First-principles data

Calculations on BaPt2Al3 (Cmcm) with r2SCAN meta-GGA yield a mean Bader charge (Ba) of 1.13 e, a mean Bader charge (Pt) of -2.79 e and a mean Bader charge (Al) of 1.48 e.
With r2SCAN meta-GGA, we obtain for Sr2Pd6GaP (R-3m) a mean Bader charge (Sr) of 1.45 e, a mean Bader charge (Pd) of -0.52 e, a mean Bader charge (Ga) of 0.38 e and a mean Bader charge (P) of -0.17 e.
Calculations on PbErCuSe3 (Pnma) with r2SCAN meta-GGA yield a mean Bader charge (Pb) of 1.07 e, a mean Bader charge (Er) of 1.87 e, a mean Bader charge (Cu) of 0.30 e and a mean Bader charge (Se) of -1.08 e.
With r2SCAN+rVV10, we obtain for Fr2Mg2S3 (C2/m) a mean Bader charge (Fr) of 0.79 e, a mean Bader charge (Mg) of 1.67 e and a mean Bader charge (S) of -1.64 e.
With r2SCAN+rVV10, we obtain for ordered Y2Te2.5Se0.5 (C2/m) a mean Bader charge (Y) of 1.86 e, a mean Bader charge (Te) of -1.20 e and a mean Bader charge (Se) of -1.46 e.
With r2SCAN meta-GGA, we obtain for cervantite (antimony dioxide) a mean Bader charge (Sb) of 2.59 e and a mean Bader charge (O) of -1.29 e.
With r2SCAN+rVV10, we obtain for antiperovskite Sr3GeO (Pnma) a mean Bader charge (Sr) of 1.34 e, a mean Bader charge (Ge) of -2.46 e and a mean Bader charge (O) of -1.55 e.
Calculations on Ca2RuPt3Si4 (P-4m2) with r2SCAN meta-GGA yield a mean Bader charge (Ca) of 1.43 e, a mean Bader charge (Ru) of -0.76 e, a mean Bader charge (Pt) of -1.88 e and a mean Bader charge (Si) of 0.89 e.